According to r²SCAN, the Σ19 (331)[1-10] symmetric tilt grain boundary in fcc Ag has a shortest Ag–Ag interatomic distance of 2.75 Å.